Computed values

Ga-on-Si substitutional defect near the amorphous SiO2/amorphous InGaZnO4 heterointerface, d = 1.9 Å from interface 1 into a-SiO2, local coordination 4 × O
functional: HSE06
remark: one site in one model; this method missed its lab check
Franck–Condon (vertical) transition level from charge 0 to -1, above Ev of a-InGaZnO4: 3.01 eV
ionic relaxation energy in charge state -1 after a vertical transition from charge state 0: 1.44 eV
Franck–Condon (vertical) transition level from charge -1 to 0, above Ev of a-InGaZnO4: 0.36 eV
ionic relaxation energy in charge state 0 after a vertical transition from charge state -1: 1.21 eV
configuration coordinate displacement ΔQ for the 0/-1 transition: 3.9 amu^½ Å